First-principles data

Calculations on boron substituting for silicon in zircon (ZrSiO4) with DFT (r2SCAN) yield a nearest-neighbour B–O distance, charge state 0 of 1.46 Å and a B displacement from the ideal lattice site, charge state 0 of 0.15 Å.
Calculations on boron substituting for oxygen in ceria (cerium dioxide) with DFT (r2SCAN) yield a nearest-neighbour B–O distance, charge state +5 of 1.39 Å and a B displacement from the ideal lattice site, charge state +5 of 1.47 Å.